Simulation summary

[r2SCAN] SrCuF4 (Cmc21, #36): hole mass (along a) = 7.6 m_e
[r2SCAN] Ca4Mg4O(PO4)4F3 (C2, #5): hole mass (at 10° from [10−1]) = 8.7 m_e, hole mass (along b) = 15 m_e, hole mass (at 27° from [101]) = 16 m_e
[r2SCAN] La2MnZnAs2O2 (P-4m2, #115): hole mass (in the ab plane) = 0.88 m_e, hole mass (along c) = 15 m_e
[r2SCAN] SrCuInS3 (Cmcm, #63): hole mass (along a) = 1.0 m_e, hole mass (along c) = 3.2 m_e, hole mass (along b) = 25 m_e
[r2SCAN+rVV10] C2H7O8PSr (P21/c, #14): hole mass (at 14° from the normal to the ab plane) = 3.2 m_e, hole mass (at 14° from a) = 12 m_e, hole mass (along b) = 37 m_e
[r2SCAN] FrRb2PtO4 (Immm, #71): hole mass (along b) = 9.9 m_e, hole mass (along a) = 42 m_e
[r2SCAN+rVV10] Fr4CdBi2 (R-3m, #166): hole mass (in the ab plane) = 1.0 m_e, hole mass (along c) = 1.3 m_e
[r2SCAN+U+rVV10] CsFeCrCl6 (C2): hole mass (along a) = 9.6 m_e
[r2SCAN] Ga4SnS7 (Pmn21, #31): hole mass (along c) = 1.8 m_e, hole mass (along a) = 3.8 m_e, hole mass (along b) = 20 m_e
[r2SCAN+rVV10] C3H14N2O11S2U (P2/c): hole mass (along c) = 4.0 m_e, hole mass (along b) = 9.2 m_e
[r2SCAN+rVV10] Cs2CeTb2Se6 (C2/m, #12): hole mass (along a) = 0.85 m_e, hole mass (along b) = 1.0 m_e, hole mass (normal to the ab plane) = 27 m_e
[r2SCAN] Cs4CdZnPb2 (C2/m, #12): hole mass (along b) = 0.79 m_e, hole mass (at 7° from c) = 2.1 m_e, hole mass (at 7° from the normal to the bc plane) = 2.2 m_e
[r2SCAN] MgHg2F6 (P42/mnm, #136): hole mass (in the ab plane) = 2.5 m_e, hole mass (along c) = 4.9 m_e
[r2SCAN+rVV10] RbPrSe4 (P4/nbm, #125): hole mass (in the ab plane) = 0.32 m_e, hole mass (along c) = 46 m_e
[r2SCAN+U+rVV10] Tl3FeCl5 (I422): hole mass (in the ab plane) = 42 m_e
[r2SCAN] Sr3CaPtO6 (R-3c): hole mass (in the ab plane) = 2.8 m_e, hole mass (along c) = 1.4 m_e
[r2SCAN] RbLiHgF6 (P312, #149): hole mass (in the ab plane) = 19 m_e
[r2SCAN] YGeF7 (P21): hole mass (along b) = 10 m_e
[r2SCAN+rVV10] C9H12N4O (P21, #4): hole mass (along b) = 1.4 m_e
[r2SCAN] Ca2MgIrO6 (P21/c, #14): hole mass (at 2° from the normal to the ab plane) = 1.9 m_e, hole mass (along b) = 2.4 m_e, hole mass (at 2° from a) = 3.2 m_e
[r2SCAN+U] La2ZnVO6 (P21/c): hole mass (at 20° from the normal to the bc plane) = 7.3 m_e, hole mass (along b) = 9.5 m_e, hole mass (at 20° from c) = 19 m_e
[r2SCAN] BaRuOF4 (Pbcm, #57): hole mass (along a) = 22 m_e, hole mass (along c) = 34 m_e
[r2SCAN] NdOF (Pnma, #62): hole mass (along b) = 1.3 m_e, hole mass (along c) = 1.3 m_e, hole mass (along a) = 3.8 m_e
[r2SCAN] PdSc2NpO8 (Cmmm, #65): hole mass (along a) = 1.2 m_e, hole mass (along c) = 3.1 m_e, hole mass (along b) = 4.9 m_e
[r2SCAN+rVV10] K2PdBr2Cl2 (Pmm2, #25): hole mass (along a) = 1.6 m_e, hole mass (along c) = 16 m_e, hole mass (along b) = 24 m_e
[r2SCAN+rVV10] C7H10N2O6 (P21, #4): hole mass (along b) = 6.0 m_e, hole mass (along a) = 9.5 m_e
[r2SCAN] RbAgCrO4 (P31c, #159): hole mass (in the ab plane) = 3.3 m_e
[r2SCAN+rVV10] NaPdBr4 (P21/c, #14): hole mass (at 2° from c) = 6.0 m_e, hole mass (along b) = 7.7 m_e
[r2SCAN] TlAlSiO4 (Pnma, #62): hole mass (along a) = 2.7 m_e, hole mass (along c) = 4.7 m_e, hole mass (along b) = 6.7 m_e
[r2SCAN+rVV10] Sr5SiSb2 (Pnma, #62): hole mass (along a) = 0.74 m_e, hole mass (along c) = 2.7 m_e, hole mass (along b) = 3.2 m_e
[r2SCAN] Y3BiO6 (Cmc21, #36): hole mass (along c) = 1.0 m_e, hole mass (along b) = 2.6 m_e, hole mass (along a) = 4.0 m_e
[r2SCAN+rVV10] C14H11ClF3N (P-1): hole mass (at 10° from the normal to the ac plane) = 6.6 m_e, hole mass (at 10° from a) = 22 m_e